Crystal  Symmetry  System  Theory  Remark  Result
InGaAl2N4  Pmm2  -  DFT (r2SCAN)  -  density 5.181 g/cm³; mean distance to the nearest neighbour 1.936 Å; lattice constant a 3.211 Å; lattice constant b 6.463 Å; lattice constant c 4.548 Å; mean distance from the N site to its 4 nearest neighbours 1.976 Å
Li5PS  P4/mmm  +0.8% uniaxial strain along [001]  rev-vdW-DF2  -  volume 14.2 Å³/atom
Ir5Cu  P4/mmm  -  SevenNet-l3i5 (machine-learned potential)  -  shear modulus (Hill average) 101.9 GPa; Young's modulus (Hill average) 274.9 GPa; elastic constant C11 471.2 GPa; elastic constant C12 198.4 GPa; elastic constant C13 263.1 GPa; elastic constant C33 356.0 GPa
YGaSe2  R-3m  -  PET-OMat-S (machine-learned potential)  -  shear modulus (Hill average) 24.18 GPa; Young's modulus (Hill average) 59.77 GPa; elastic constant C11 72.75 GPa; elastic constant C12 19.37 GPa; elastic constant C13 24.02 GPa; elastic constant C33 59.55 GPa
Sc2AlF9  P-3m1  -  DFT (r2SCAN)  -  highest zone-centre vibration of the computed cell 698.8 cm⁻¹; energy of mixing from AlF3 and ScF3 in the Pm-3m structure -0.614 meV/atom
LiMn3S4F2  P-3m1  -1% uniaxial strain along [11-20]  DFT (r2SCAN)  -  density of states within about 0.2 eV of the Fermi level 0.255 states/eV per atom; spin polarisation near the Fermi level 93.41 %; largest spin moment on one atom 4.157 μB
BaCaBeSb2  Cmc2_1  at 2 GPa  PET-MAD-S 1.6+D3(BJ) (machine-learned potential)  without LO-TO splitting  top optical phonon 392 cm-1
Pb2HgSSe2  Imm2  -  hybrid DFT (HSE06)  -  volume 26.5 Å³/atom